Within ωB97X-D3(BJ), the reactant complex of the gas-phase protolysis ReF6 + (CH3)3CNH2 → Re((CH3)3CNH)F5 + HF (doublet) is found to have a molar entropy at 298 K and 1 bar referenced to the isolated reactants of -190.9 J/(mol K), a Hirshfeld group charge Q of the atoms originating from the first reactant of -0.33 e and a sum of atomic spin populations over the first reactant of 0.99.